Compound, Theory, Interfacial energy [J/m^2]
interface between YRh₅ and Ge(111), r2SCAN meta-GGA, -1.38
HfSi2 on CdTe(001), r2SCAN meta-GGA, 0.45